Simulation summary

near-interfacial V_O defect with one S atom added, a-SiO2 on a-InGaZnO4, 5.6 Å into the amorphous SiO2 from interface 1 by HISS (remark: one site in one model; shallow levels aren't counted; includes a wider rearrangement of the stack) -> stable charge with the Fermi level at the VBM of amorphous InGaZnO4 2 e, stable charge with the Fermi level at the CBM of amorphous InGaZnO4 0.00 e